formula & system & functional & mean length of its C-C bonds to the surface (before the kick) [Å] & Bader charge of the kicked C (before the kick) [e] & mean Bader charge of the C bonded to it (before the kick) [e] \\
\hline
free sheet of graphene & recoil ejection of C from the surface, kick 25° from the outward normal at a random open azimuth to the C atom, which has 3 C-C bonds to the surface and is outermost, 3.91 nm² cell at 0 K & r²SCAN & 1.42 & -0.01 & 0.00 \\